Computed values

reaction Ru(dmpd)2* → Ru(CH3C(CH)CHC(CH2)CH3)(dmpd)* + H* on Ru(0001) precovered with 7.5 O per nm², 1.59 nm² cell, dmpd: 2,4-dimethylpentadienyl | harmonic transition-state theory on RPBE//rev-vdW-DF2 (remark: may be too fast, as any rise to the separated fragments isn't counted; the reactant is unbound in this method, so this means little) | log10 k<sub>fwd</sub> (s⁻¹) at 200 °C: 2.8 | log10 k<sub>fwd</sub> (s⁻¹) at 300 °C: 4.7 | log10 k<sub>fwd</sub> (s⁻¹) at 400 °C: 6.0
the reaction CH3OH* → CH2OH* + H* on Rh(111) precovered with 1.9 acac per nm², 1.57 nm² cell, acac: acetylacetonate | harmonic transition-state theory on rev-vdW-DF2 (remark: this method missed its lab check on clean surfaces' barriers; the barrier may be too high, as the path starts above the reactants' lowest state) | log10 k<sub>fwd</sub> (s⁻¹) at 200 °C: 6.4 | log10 k<sub>fwd</sub> (s⁻¹) at 300 °C: 7.5 | log10 k<sub>fwd</sub> (s⁻¹) at 400 °C: 8.3 | log10 of the backward rate constant in site⁻¹ s⁻¹ at 300 °C and unit coverages: 8.9
splitting of chemisorbed CH<sub>2</sub> into adsorbed CH and a hydrogen adatom on Al-terminated NiAl(100) | harmonic transition-state theory on r2SCAN+rVV10//rev-vdW-DF2 (remark: the same calculation in rev-vdW-DF2 missed its lab check on barriers) | log10 k<sub>fwd</sub> (s⁻¹) at 200 °C: -3.5 | log10 k<sub>fwd</sub> (s⁻¹) at 300 °C: -0.5 | log10 k<sub>fwd</sub> (s⁻¹) at 400 °C: 1.6 | log10 of the backward rate constant in site⁻¹ s⁻¹ at 300 °C and unit coverages: -1.7
elementary step cyclo[C(O)CCH<sub>2</sub>CHCCCH<sub>2</sub>CH<sub>2</sub>]* → cyclo[C(O)CCHCHCCCH<sub>2</sub>CH<sub>2</sub>]* + H* on the Ir(100) surface | harmonic transition-state theory on RPBE//rev-vdW-DF2 | log10 k<sub>fwd</sub> (s⁻¹) at 200 °C: 7.2 | log10 k<sub>fwd</sub> (s⁻¹) at 300 °C: 8.3 | log10 k<sub>fwd</sub> (s⁻¹) at 400 °C: 9.1 | log10 of the backward rate constant in site⁻¹ s⁻¹ at 300 °C and unit coverages: 6.3
reaction MoH2(EtCp)2* → MoH2(cyclo[C(CH2CH2)CHCHCHCH])(EtCp)* + H* on Mo(110) precovered with 9.1 CO per nm², 1.75 nm² of surface per periodic cell | harmonic transition-state theory on optB88-vdW//rev-vdW-DF2 (remark: the same calculation in rev-vdW-DF2 missed its lab check on clean surfaces' barriers; an adsorbate's ring lies on the surface, and has nearly left its metal; an adsorbed state may be short-lived; the barrier may be far too high, as the path may not begin at the reactant's lowest pose; may be too fast, as any rise to the separated fragments isn't counted) | log10 k<sub>fwd</sub> (s⁻¹) at 200 °C: -14.5 | log10 k<sub>fwd</sub> (s⁻¹) at 300 °C: -9.8 | log10 k<sub>fwd</sub> (s⁻¹) at 400 °C: -6.6